DFT results

When Ag3SbSe2S2 [C2] is calculated with r2SCAN+rVV10, the mass density is 5.69 g/cm3, the energy above the convex hull of competing phases is 44 meV/atom and the E_coh is 3.11 eV/atom.
When Cu6ZnGe [P-6m2] is calculated with PBEsol, the mass density is 9.02 g/cm3, the energy above the convex hull of competing phases is 1 meV/atom and the density of states at the Fermi energy is 0.30 per eV per atom.
As measured, ZrK2O3 (Pnma) has a density of 3.3 g/cm³ (single crystal, X-ray density, X-ray diffraction). We ran r2SCAN+rVV10 on ZrK2O3 [Pnma] and found that its mass density is 3.44 g/cm3, its energy above the convex hull of competing phases is 24 meV/atom and its E_coh is 5.44 eV/atom.
When K2Pt(CN)6 [P-31m] is calculated with r2SCAN+rVV10, the mass density is 2.29 g/cm3, the energy above the convex hull of competing phases is 231 meV/atom and the E_coh is 5.53 eV/atom.
When MgSrP3O2N5 [P21/c] is calculated with r²SCAN, the mass density is 3.61 g/cm3, the energy above the convex hull of competing phases is -32 meV/atom and the E_coh is 5.17 eV/atom.
When Mn3Cs4Cl10 [I4/mmm] is calculated with r2SCAN+U+rVV10, the mass density is 3.62 g/cm3 and the energy above the convex hull of competing phases is 2 meV/atom.
When Al3Cu2Pr3 [Cmcm] is calculated with r²SCAN, the mass density is 5.81 g/cm3, the energy above the convex hull of competing phases is 33 meV/atom and the density of states at the Fermi energy is 0.67 per eV per atom.
When Sr3Sc4O9 [R3] is calculated with r2SCAN+rVV10, the mass density is 4.49 g/cm3, the energy above the convex hull of competing phases is 46 meV/atom and the E_coh is 6.61 eV/atom.
When Mg16Sr7NaO24 [Cm] is calculated with PBE0, the mass density is 4.01 g/cm3 and the energy above the convex hull of competing phases is 96 meV/atom.
We ran r²SCAN on Mg2SrN2 [P-3m1] and found that its mass density is 3.80 g/cm3, its energy above the convex hull of competing phases is -30 meV/atom and its E_coh is 3.83 eV/atom.
When MnNbGe [P-62m] is calculated with r²SCAN, the mass density is 7.93 g/cm3, the energy above the convex hull of competing phases is -58 meV/atom, the E_coh is 4.95 eV/atom and the density of states at the Fermi energy is 0.57 per eV per atom.
We ran r²SCAN on Zn4Ir2Li [I4/mmm] and found that its mass density is 10.46 g/cm3, its energy above the convex hull of competing phases is 20 meV/atom, its E_coh is 3.42 eV/atom and its density of states at the Fermi energy is 0.25 per eV per atom.
We ran r²SCAN on Ni4TmGe [Cmmm] and found that its mass density is 9.81 g/cm3, its energy above the convex hull of competing phases is -29 meV/atom and its density of states at the Fermi energy is 0.63 per eV per atom.
When Ni2Nb3 [I4/mmm] is calculated with r²SCAN, the mass density is 8.71 g/cm3, the energy above the convex hull of competing phases is 105 meV/atom, the E_coh is 5.81 eV/atom and the density of states at the Fermi energy is 0.85 per eV per atom.
When Ti7LaO16 [Immm] is calculated with r2SCANh, the mass density is 4.55 g/cm3 and the energy above the convex hull of competing phases is 162 meV/atom.
We ran r²SCAN on PdAg3 [I4/mmm] and found that its mass density is 10.76 g/cm3, its energy above the convex hull of competing phases is 0 meV/atom, its E_coh is 3.25 eV/atom and its density of states at the Fermi energy is 0.26 per eV per atom.